Task: estimate the HSE06 with spin-orbit coupling result for tetragonal CuScSe<sub>4</sub>Si [I-4, No. 82].
Answer: difference between the direct and fundamental band gaps (HSE06+SOC) 0.10 eV and decrease in the HSE06 bandgap on including SOC 0.02 eV